Computed values

## Al<sub>6</sub>As<sub>5</sub>Sb (P-4m2, #115), at p = 2 GPa
TM results
calculated minimum direct band gap: 1.022 eV

## In2AlSbAs2 (Cm)
M06-SX results
remark: doubtful
harmonic mean of the directional hole effective masses: 0.139 m₀